formula; system; functional; remark; result
gaseous MoCl3(PMe3); name: trichloro(trimethylphosphine)molybdenum; ωB97M-V//ωB97X-D3(BJ); a ground state's spin is unsure; ground-state multiplicity 4
SnO2:Ti (P42/mnm, 2.08% of Sn sites, [Ti] = 5.7×10²⁰ cm⁻³); periodic array of neutral dopants, at the undoped r2SCAN lattice, no spin-orbit coupling; TASK on r2SCAN geometries; not checked against measurements; "mean energy of the second-lowest Ti d level in the conduction band (above the valence band edge) 3.86 eV; bottom of the second-lowest Ti d level in the conduction band (above the valence band edge) 3.78 eV; top of the second-lowest Ti d level in the conduction band (above the valence band edge) 3.90 eV; filling of the second-lowest Ti d level in the conduction band 0.0 %; share on Ti of the second-lowest Ti d level in the conduction band 79 %"
amorphous InGaZnO_x (In/Ga/Zn molar ratio 2/1/2); "In atom (neighbours O at 2.18, 2.28, 2.34, 2.39, 2.40 and 2.46 Å; H at 1.90 Å; nearest metal Ga at 3.04 Å; 1.9 Å from the defect) at interstitial H (charge -1; as H on metal; nearest metals In at 1.9 Å, In at 2.0 Å, Zn at 3.1 Å, Zn at 3.2 Å and In at 3.3 Å)"; HSE06 ΔSCF on r2SCAN geometries; "not checked against measurements; a learned potential made the glass; the structure isn't a minimum in HSE06; usually not the lowest form at this charge; without the cell's charged background, about 0.2 eV higher per unit of positive charge"; In 3d XPS binding energy shift vs. the mean over In atoms in the defect-free film 0.16 eV
amorphous InGaZnO_x (In/Ga/Zn molar ratio 1/3/6); "Ga atom (bonded to 4 O; to 5 O without the defect; 3.73 Å from the defect) at an O vacancy holding one H (charge +1; as H on metal; the missing O was bonded to 2 In, 1 Ga and 1 Zn; nearest metals In at 1.8 Å, Zn at 2.2 Å, Ga at 2.2 Å, In at 2.5 Å and Zn at 3.4 Å)"; r2SCAN; "such values missed their lab check; a learned potential made the glass; includes a lasting rearrangement of the glass"; "⁷¹Ga quadrupole coupling C_Q (eQV_zz/h) 26.3 MHz; asymmetry parameter η of the electric field gradient tensor 0.70"
the reaction Ru(PhEt)(chd)* + O* → Ru(cyclo[C(CHCH3)CHCHCHCHCH])(chd)* + OH* on Ru(0001) precovered with 7.5 O per nm²; 1.59 nm² cell, PhEt: ethylbenzene, chd: 1,3-cyclohexadiene; rev-vdW-DF2; this method missed its lab check on clean surfaces' barriers; activation barrier with respect to the separately adsorbed reactants 1.56 eV
amorphous InGaZnO_x (In/Ga/Zn molar ratio 1/2/1); "O atom (neighbours Ga at 1.86 Å (which has 5 O), Zn at 1.91 Å (4 O), In at 2.06 Å (5 O); 2.53 Å from the defect) at an O vacancy (charge +2; the missing O was bonded to 1 In and 2 Ga; nearest metals In at 1.8 Å, Ga at 1.9 Å, Ga at 2.2 Å, Ga at 3.5 Å and Zn at 3.7 Å)"; r2SCAN with a full core hole; "such values missed their lab check; a learned potential made the glass; includes a lasting rearrangement of the glass"; "shift in the O K-edge absorption threshold with respect to the same atom without the defect -0.83 eV; O K-edge absorption centroid shift relative to the same atom without the defect 0.83 eV"
reaction AlH(iPr-amd)* → Al(iPr-amd)* + H* on Al/Co-terminated CoAl(110); iPr-amd: N,N'-diisopropylacetamidinate; RPBE//rev-vdW-DF2; the program warned about an electronic state; activation energy from the adsorbed reactant 0.05 eV
a-InGaZnO4; In atom (bonded to 6 O at 2.15 to 2.28 Å), defect-free, quenched sample 1; LAK on r2SCAN geometries; "such values missed their lab check, which had only other elements; a learned potential made the glass"; C_Q(¹¹⁵In) -134 MHz